Task: estimate the DFT (PBE) result for ordered Ge0.5SiSn0.5C (#156).
Answer: mean density of states in a window of roughly ±0.4 eV centred on E_F 0.113 states/eV per atom